Calculated properties

crystal  symmetry  theory  remark  lowest optical phonon at the zone centre (negative if imaginary) [cm⁻¹]
orthorhombic Fe2CoNi  Amm2  MACE-MPA-0 (machine-learned potential)  doubtful: it relaxed to a cell whose proportions differ from the given one's by over 8%  115.9